Relaxed structures from a DFT study of one impact of a neutral 5 eV F atom on amorphous SiO2 with 1.4 free OH per nm²; incident along the normal, on a line that passes 0.34 Å from O 0.6 Å below the top and 1.46 Å from Si 1.2 Å below the top

They can include metastable forms, forms that only their symmetry keeps from distorting, and reference structures, such as a clean host or a free molecule. Many lattices were held, and may come from another functional. Learned potentials proposed many of the starting structures, and made any amorphous part.

A slab after an impact (1 F, 16 H, 116 O and 58 Si atoms, net moment 1 μB), relaxed in r2SCAN with the first 38 atoms held:
191
Lattice="11.8639 12.0409 0 -12.2324 12.0409 0 0 0 24" pbc="T T F"
H -5.553 8.504 2
H 6.495 8.504 2
H 1.397 2.37 2.221
H -0.609 11.547 2.235
H 1.212 14.411 2.221
H -6.341 16.294 2.189
H 5.707 16.294 2.189
H -0.793 23.588 2.235
O 0.269 11.59 2.618
O 0.085 23.631 2.618
O 0.771 2.226 2.933
O 0.587 14.267 2.933
O -4.071 15.686 3.092
O 7.977 15.686 3.092
H -1.415 4.226 3.212
H -1.599 16.267 3.212
Si -5.477 8.685 3.449
Si 6.571 8.685 3.449
Si -5.627 15.999 3.436
Si 6.421 15.999 3.436
O -4.856 10.182 3.744
O 7.192 10.182 3.744
Si -11.461 12.805 3.654
Si 0.587 12.805 3.654
H 2.94 4.14 3.884
H 2.756 16.181 3.884
Si -2.604 3.98 4.027
Si -2.789 16.021 4.027
O -4.499 7.546 4.092
O -6.972 8.57 4.086
O 5.076 8.57 4.086
O -6.291 14.709 4.147
O 5.757 14.709 4.147
O -4.683 19.587 4.092
O -9.996 12.446 4.21
O 2.052 12.446 4.21
O -5.744 17.223 4.481
O 6.304 17.223 4.481
O -3.143 12.165 4.491
O 8.834 12.175 4.599
O -0.439 0.762 4.664
O -2.979 5.379 4.822
O -0.55 12.886 4.78
O -3.182 17.412 4.839
O -2.324 2.643 4.877
O -2.493 14.717 4.928
Si -4.395 6.179 5.009
O -8.151 10.795 5.008
O 3.88 10.808 4.996
Si -4.096 10.93 4.98
Si 7.882 10.923 5.018
Si -4.589 18.233 5.004
Si -2.072 13.181 5.196
Si 9.976 13.171 5.202
Si -7.813 9.251 5.303
Si 4.243 9.273 5.3
Si 2.662 16.312 5.349
Si 2.864 4.292 5.358
Si -8.971 12.127 5.436
Si 3.083 12.147 5.439
O 2.49 17.905 5.473
O 2.699 5.878 5.552
O 2.851 8.468 5.607
Si -6.964 14.633 5.639
Si 5.103 14.648 5.639
O 2.654 20.498 5.592
O -7.852 13.282 5.687
O 4.215 13.288 5.711
O -3.146 9.873 5.802
O 8.853 9.893 5.846
O 6.668 11.452 5.994
O -5.237 11.569 5.987
O -7.931 15.882 5.963
O 4.085 15.854 5.982
O 1.714 3.486 6.221
O 1.488 15.52 6.193
Si 2.641 7.144 6.528
Si 2.422 19.152 6.474
O -4.688 6.336 6.594
O -6.872 9.096 6.631
O 5.195 9.165 6.625
O -4.936 18.511 6.557
O 6.343 14.891 6.671
O -9.804 11.905 6.816
O 2.237 11.928 6.816
O -2.048 13.025 6.798
O 10.296 13.075 6.775
O -5.816 14.792 6.79
O 0.974 19.044 7.223
O 1.222 7.011 7.331
O -2.847 3.248 7.441
Si -3.004 9.588 7.408
Si 8.992 9.676 7.457
O 3.866 7.15 7.618
Si -5.141 11.643 7.607
Si 6.911 11.728 7.584
O 7.862 13.023 7.587
O -3.231 15.262 7.622
O 3.63 19.095 7.58
Si 7.554 14.61 7.69
Si 1.349 3.31 7.815
O -3.221 8.046 7.828
O -0.605 15.065 7.814
Si 1.002 15.344 7.75
Si -1.623 2.228 7.86
Si -1.979 14.214 7.907
Si -4.691 14.626 7.92
O -3.381 20.158 7.851
O -0.255 3.081 7.977
Si -7.204 8.254 7.994
Si 4.875 8.372 8.012
O -1.603 10.115 8.002
O -4.417 13.036 8.011
Si -4.616 19.118 8.022
O -1.843 22.308 7.996
Si -4.424 6.974 8.062
O -4.24 10.392 8.055
O 7.729 10.442 8.132
Si -10.223 12.376 8.321
Si 1.752 12.4 8.3
O -10.116 14.019 8.404
O 1.767 14.042 8.396
O 1.327 16.75 8.549
O 1.757 4.713 8.592
O -5.807 7.68 8.579
O 6.251 7.759 8.601
O -6.421 11.707 8.604
O 0.226 11.916 8.604
O -11.772 11.983 8.641
O 5.714 12.139 8.622
Si 0.821 18.312 8.68
Si 1.181 6.251 8.783
O -7.94 9.239 9.027
O 4.192 9.431 9.022
O -4.155 17.975 9.07
O -3.979 5.896 9.195
Si -0.734 10.752 9.221
O 9.863 13.516 9.232
O 7.178 14.967 9.202
Si -0.923 22.878 9.204
O -2.219 13.472 9.317
O -0.668 18.27 9.34
O -9.255 11.601 9.381
O 2.73 11.7 9.395
O -5.135 15.15 9.435
O -0.293 6.143 9.454
O 0.052 21.664 9.635
O 1.62 19.357 9.662
O 1.974 7.325 9.755
O 0.264 9.596 9.757
Si -8.505 10.327 10.087
Si 3.57 10.484 10.094
Si -6.021 11.883 10.222
O -4.404 11.499 10.345
O 7.643 11.795 10.322
Si 6.037 12.23 10.262
Si -2.999 12.426 10.341
Si 9.122 12.567 10.332
O -1.773 11.307 10.395
O 10.28 11.381 10.406
Si 0.971 20.626 10.481
Si 1.25 8.576 10.552
Si -3.857 17.703 10.642
Si -3.791 5.729 10.821
O -6.064 13.386 10.799
Si 7.392 14.717 10.789
O -3.686 16.041 10.754
O -7.196 10.939 10.891
O 4.848 11.245 10.85
O -9.607 9.485 11
O 2.523 9.56 11.008
O 6.063 13.709 11.017
Si -4.823 14.534 11.016
Si -0.886 18.487 10.964
Si -0.625 6.357 11.056
O -2.248 6.178 11.188
O -2.501 18.425 11.17
O -4.2 4.201 11.324
O 8.671 13.811 11.338
O -3.519 13.583 11.396
O -0.154 19.887 11.439
O 0.159 7.756 11.502
O -4.824 6.684 11.628
H -4.689 7.64 11.589
H -5.909 17.868 11.555
O -5.018 18.239 11.623
H -0.468 16.423 11.75
O -0.138 17.331 11.822
O 0.073 5.25 12.014
H -0.405 4.421 12.157
F -5.432 15.225 12.307
